Calculated properties

According to HSE06 hybrid DFT, Ti4C2AsSe (P-6m2) has a density of states within about 0.2 eV of the Fermi level of 0.299 states/eV per atom.
According to mBEEF, Fe1 La1 Sb2 (No. 129) (remark: not the ground state; doubtful) has a density of states within about 0.2 eV of the Fermi level of 0.673 states/eV per atom.
At the vdW-DF3-opt2 level, Ag1 B1 Pt2 (No. 160) shows a density of states within about 0.2 eV of the Fermi level of 0.241 states/eV per atom and a mean Fermi velocity of 6.910 10⁵ m/s.
According to GGA-PBEsol, Sc2 Se1 (No. 164) has a density of states within about 0.2 eV of the Fermi level of 1.148 states/eV per atom, a mean Fermi velocity of 1.905 10⁵ m/s, a Drude plasma energy (mean over directions) of 2.402 eV, a Drude plasma energy (in the basal plane) of 2.311 eV, a Drude plasma energy (along c) of 2.574 eV and a resistivity times mean free path, ρλ (mean over directions) of 20.55 10⁻¹⁶ Ω m².
At the DFT-LDA level, Ag2 Al2 La1 (No. 139) (+3% uniaxial strain along [110], other dimensions held) shows a density of states within about 0.2 eV of the Fermi level of 0.617 states/eV per atom, an energy relative to the unstrained cell of 6.423 meV/atom and a uniaxial stress, positive in tension of 3.292 GPa.
According to GGA-PBEsol, Mo1 Ru2 W3 (No. 65) has a density of states within about 0.2 eV of the Fermi level of 0.785 states/eV per atom, a Drude plasma energy (mean over directions) of 4.650 eV and a resistivity times mean free path, ρλ (mean over directions) of 9.657 10⁻¹⁶ Ω m².
According to vdW-DF2, Ge3 Rh1 Sr1 (No. 107) (at 2.5 GPa) has a density of states within about 0.2 eV of the Fermi level of 0.404 states/eV per atom.
At the LAK level, Al5 Ni1 Pd4 (No. 123) (on the lattice of NiCu4Al5) shows a density of states within about 0.2 eV of the Fermi level of 0.304 states/eV per atom.
According to HSE06 hybrid DFT, C1 Ge3 Sn2 (No. 156) (+1.2% biaxial strain in the (10-10) plane) has a density of states within about 0.2 eV of the Fermi level of 0.094 states/eV per atom, an energy relative to the unstrained cell of 3.358 meV/atom and a mean in-plane stress, positive in tension of 1.939 GPa.
At the HISS level, Mg5 Ti3 (No. 139) shows a density of states within about 0.2 eV of the Fermi level of 0.743 states/eV per atom.
At the GGA-PBEsol level, L12-ordered CoPt3 (+3.6% shear strain between [110] and [001]) shows a density of states within about 0.2 eV of the Fermi level of 1.370 states/eV per atom, a mean Fermi velocity of 3.205 10⁵ m/s, a spin polarisation near the Fermi level of -39.99 %, a largest spin moment on one atom of 1.938 μB, an energy relative to the unstrained cell of 7.656 meV/atom and a shear stress of 4.834 GPa. In the lab, unstrained CoPt3 (L1_2 ordered, Pm-3m) shows an ordered moment of 1.64 μB (for Co, bulk, chemically ordered, polarized neutron scattering).
At the r2SCAN meta-GGA level, Au1 Ti2 (No. 139) shows a density of states within about 0.2 eV of the Fermi level of 0.426 states/eV per atom and a mean Fermi velocity of 4.099 10⁵ m/s.
At the rMS-RPBEl level, O2 P2 Te1 (No. 139) shows a density of states within about 0.2 eV of the Fermi level of 0.241 states/eV per atom.
According to LDA (VWN)+SOC, Ag1 Rh1 (No. 164) (on the lattice of RhPd) has a density of states within about 0.2 eV of the Fermi level of 1.047 states/eV per atom and a mean Fermi velocity of 3.434 10⁵ m/s.
According to GGA-PBEsol, NbNi3 (Pmmn) (-1% uniaxial strain along [010]) has a density of states within about 0.2 eV of the Fermi level of 0.643 states/eV per atom, an energy relative to the unstrained cell of 1.176 meV/atom and a uniaxial stress, positive in tension of -3.276 GPa.
At the HSE06 hybrid DFT level, In1 Ti2 W1 (No. 123) shows a density of states within about 0.2 eV of the Fermi level of 0.428 states/eV per atom, a mean Fermi velocity of 4.641 10⁵ m/s, a shear modulus (Hill average) of 73.16 GPa, a Young's modulus (Hill average) of 188.8 GPa, an elastic constant C11 of 265.0 GPa and an elastic constant C12 of 111.0 GPa.
According to r2SCAN meta-GGA, InAgSn8 (C222) has a density of states within about 0.2 eV of the Fermi level of 0.465 states/eV per atom.
At the HSE06 hybrid DFT level, Au1 Nb7 (No. 123) (at 4 GPa) shows a density of states within about 0.2 eV of the Fermi level of 0.610 states/eV per atom.
At the PBEsol+SOC level, CoCu2SiSe4 (I-42m) (remark: not the ground state) shows a density of states within about 0.2 eV of the Fermi level of 0.449 states/eV per atom, a largest spin moment on one atom of 2.075 μB and a largest orbital moment on one atom, in size of 0.178 μB.
At the DFT-LDA level, Bi2 La2 P1 Sb1 Y2 (No. 10) (-1.2% biaxial strain in the (100) plane) shows a density of states within about 0.2 eV of the Fermi level of 0.169 states/eV per atom, an energy relative to the unstrained cell of 2.549 meV/atom and a mean in-plane stress, positive in tension of -1.159 GPa.
At the MVS level, Pt1 Ta5 (No. 65) (on the lattice of V5Pt) shows a density of states within about 0.2 eV of the Fermi level of 0.504 states/eV per atom.
At the r2SCAN-L level, Al1 B4 Ti3 (No. 47) shows a density of states within about 0.2 eV of the Fermi level of 0.407 states/eV per atom.
At the HSE06 hybrid DFT level, Ru4 Ta2 W3 (No. 164) (on the lattice of Ta2W3Mo4) (remark: doubtful) shows a density of states within about 0.2 eV of the Fermi level of 0.693 states/eV per atom.
At the GGA-PBEsol level, Al8 Mg1 (No. 139) (remark: doubtful) shows a density of states within about 0.2 eV of the Fermi level of 0.372 states/eV per atom.